Computed values

At the r2SCAN level, an In atom (bonded to 5 O at 2.02 to 2.64 Å) in amorphous In-Zn oxide (In:Zn = 2:1) (defect-free, quenched sample 3) (remark: such values missed their lab check, which had only other elements; a learned potential made the glass) shows a ¹¹⁵In quadrupolar coupling constant C_Q of 392 MHz and an electric-field-gradient (EFG) asymmetry η of 0.30.